Calculated properties

| Formula | Space group | Theory | Remark | Result | experiment |
|---|---|---|---|---|---|
| HfP$_2$S$_6$ | Fdd2 | HSE06 | - | electronic permittivity 4.54; refractive index 2.13; birefringence 0.346; reflectance below the gap 0.131; electronic polarisability 30.4 Å³ per formula unit | - |
| ZnIrF$_6$ | R$\bar{3}$ | r2SCAN and HSE06 | - | electronic permittivity 2.67; ionic permittivity 2.98; refractive index 1.63; birefringence 0.026; reflectance below the gap 0.058; electronic polarisability 8.47 Å³ per formula unit | - |
| Ag$_3$AsS$_4$ | I$\bar{4}$2m | HSE06 | - | electronic permittivity 6.55; refractive index 2.56; birefringence 0.033; reflectance below the gap 0.192; electronic polarisability 28.2 Å³ per formula unit | - |
| Pr$_3$Sb$_5$O$_{12}$ | I$\bar{4}$3m | HSE06 | - | electronic permittivity 4.30; refractive index 2.07; birefringence 0.000; reflectance below the gap 0.122; electronic polarisability 42.9 Å³ per formula unit | - |
| Cs2WBr6 | Fm-3m | r2SCAN+U+rVV10 and HSE06 | - | electronic permittivity 3.54; ionic permittivity 2.12; refractive index 1.88; birefringence 0.000; reflectance below the gap 0.094; electronic polarisability 33.3 Å³ per formula unit | - |
| C$_6$H$_4$Cl$_2$N$_2$Ni | Pnma | r2SCAN+rVV10 and HSE06 | has imaginary modes | electronic permittivity 2.91; refractive index 1.71; birefringence 0.216; reflectance below the gap 0.068; electronic polarisability 17.7 Å³ per formula unit; highest polar longitudinal frequency 3219 cm-1 | - |
| Cu$_2$CoSiO$_5$ | C2/m | HSE06 | - | electronic permittivity 3.60; refractive index 1.90; birefringence 0.081; reflectance below the gap 0.096; electronic polarisability 11.4 Å³ per formula unit | - |
| Pb3Zn3WO6(PO4)2 | P321 | HSE06 | - | electronic permittivity 3.79; refractive index 1.95; birefringence 0.043; reflectance below the gap 0.103; electronic polarisability 36.4 Å³ per formula unit | - |
| Zn$_2$P$_2$S$_6$ | R$\bar{3}$ | r2SCAN and r2SCAN+rVV10 | - | electronic permittivity 6.08; ionic permittivity 7.54; refractive index 2.47; birefringence 0.561; reflectance below the gap 0.179; electronic polarisability 29.6 Å³ per formula unit | - |
| wurtz-stannite Cu$_2$HgSiSe$_4$ | - | r²SCAN | - | electronic permittivity 10.5; ionic permittivity 4.76; refractive index 3.24; birefringence 0.127; reflectance below the gap 0.279; electronic polarisability 32.7 Å³ per formula unit | - |
| Zn$_2$AlO$_2$N | Cmc2$_1$ | HSE06 | - | electronic permittivity 3.86; refractive index 1.96; birefringence 0.018; reflectance below the gap 0.106; electronic polarisability 7.88 Å³ per formula unit | - |
| Li3CrO4 | P212121 | HSE06 | - | electronic permittivity 3.06; refractive index 1.75; birefringence 0.042; reflectance below the gap 0.074; electronic polarisability 8.28 Å³ per formula unit | - |
| BaBiO$_2$F | P2$_1$/m | r²SCAN | - | electronic permittivity 3.33; ionic permittivity 8.01; refractive index 1.83; birefringence 0.216; reflectance below the gap 0.085; electronic polarisability 11.4 Å³ per formula unit | - |
| AgCoRhF6 | P312 | r2SCAN+U and HSE06 | - | electronic permittivity 2.66; ionic permittivity 2.69; refractive index 1.63; birefringence 0.080; reflectance below the gap 0.058; electronic polarisability 10.8 Å³ per formula unit | - |
| RhAsS | P2$_1$3 | HSE06 | - | electronic permittivity 14.9; refractive index 3.85; birefringence 0.000; reflectance below the gap 0.346; electronic polarisability 9.61 Å³ per formula unit | - |
| Cd2TeS | R3m | HSE06 | - | electronic permittivity 6.27; refractive index 2.50; birefringence 0.016; reflectance below the gap 0.184; electronic polarisability 18.0 Å³ per formula unit | - |
| Sr$_2$ZnBiSb | Cmc2$_1$ | r2SCAN and r2SCAN+rVV10 | - | electronic permittivity 11.3; ionic permittivity 6.25; refractive index 3.36; birefringence 0.071; reflectance below the gap 0.294; electronic polarisability 30.2 Å³ per formula unit | - |
| 15R-ZnS | - | HSE06 | - | electronic permittivity 5.12; refractive index 2.26; birefringence 0.019; reflectance below the gap 0.150; electronic polarisability 5.41 Å³ per formula unit | ZnS (wurtzite, P63mc): size of the birefringence = 0.02; ZnS (zincblende, F-43m): electronic permittivity = 5.07; ZnS (β, cubic, F-43m): refractive index = 2.368 (single crystal, at 589 nm) |
| Cu$_2$Ga$_2$Se$_3$S | C2 | r²SCAN | - | electronic permittivity 8.91; ionic permittivity 2.42; refractive index 2.99; birefringence 0.034; reflectance below the gap 0.248; electronic polarisability 29.0 Å³ per formula unit | - |
| Ba2FeRuO6 | Fm-3m | r2SCAN+U and HSE06 | - | electronic permittivity 6.63; ionic permittivity 43.7; refractive index 2.57; birefringence 0.000; reflectance below the gap 0.194; electronic polarisability 20.1 Å³ per formula unit | - |
| Er(OH)2Cl | P21/m | HSE06 | - | electronic permittivity 3.23; refractive index 1.80; birefringence 0.065; reflectance below the gap 0.081; electronic polarisability 6.93 Å³ per formula unit | - |
| SmOBr | P4/nmm | HSE06 | - | electronic permittivity 4.07; refractive index 2.02; birefringence 0.103; reflectance below the gap 0.114; electronic polarisability 7.41 Å³ per formula unit | - |
| double perovskite Ba$_2$NdNbO$_6$ | - | HSE06 | - | electronic permittivity 4.24; refractive index 2.06; birefringence 0.017; reflectance below the gap 0.120; electronic polarisability 19.7 Å³ per formula unit | - |
| Ge$_2$Sb$_2$Se$_5$ | P$\bar{3}$m1 | r2SCAN and r2SCAN+rVV10 | has imaginary modes | electronic permittivity 28.0; refractive index 5.30; birefringence 1.272; reflectance below the gap 0.466; electronic polarisability 48.1 Å³ per formula unit; highest polar longitudinal frequency 208 cm-1 | - |
| BaZrF6 | Cmme | HSE06 | - | electronic permittivity 2.36; refractive index 1.54; birefringence 0.018; reflectance below the gap 0.045; electronic polarisability 8.94 Å³ per formula unit | - |
| Gd$_2$GeO$_5$ | P2$_1$/c | HSE06 | - | electronic permittivity 3.63; refractive index 1.91; birefringence 0.031; reflectance below the gap 0.097; electronic polarisability 12.2 Å³ per formula unit | refractive index = 1.941 |
| V2O5 | C2/m | r²SCAN | - | electronic permittivity 5.04; ionic permittivity 11.0; refractive index 2.25; birefringence 0.497; reflectance below the gap 0.147; electronic polarisability 12.2 Å³ per formula unit | V2O5 (Pmmn): electronic permittivity = 4, refractive index = 2.42 |
| GeSiS4 | I-4 | HSE06 | - | electronic permittivity 4.94; refractive index 2.22; birefringence 0.033; reflectance below the gap 0.144; electronic polarisability 18.9 Å³ per formula unit | - |
| MnTiO$_3$ | Pnma | HSE06 | - | electronic permittivity 5.77; refractive index 2.40; birefringence 0.047; reflectance below the gap 0.170; electronic polarisability 7.58 Å³ per formula unit | MnTiO3 (pyrophanite): refractive index = 2.48 (at 589 nm, anisotropic crystal); MnTiO3 (pyrophanite, R-3): size of the birefringence = 0.27 (at 589 nm) |
| CsVOF4 | Pnma | r²SCAN | has imaginary modes | electronic permittivity 2.40; refractive index 1.55; birefringence 0.018; reflectance below the gap 0.046; electronic polarisability 9.23 Å³ per formula unit; highest polar longitudinal frequency 1086 cm-1 | - |
| K5ThF9 | No. 36 | HSE06 | - | electronic permittivity 2.00; refractive index 1.42; birefringence 0.013; reflectance below the gap 0.030; electronic polarisability 15.8 Å³ per formula unit | K5ThF9 (phase not stated): refractive index = 1.397 (at 589 nm, least principal value) |
| CdZnSeS | R3m | HSE06 | - | electronic permittivity 5.71; refractive index 2.39; birefringence 0.033; reflectance below the gap 0.168; electronic polarisability 14.0 Å³ per formula unit | - |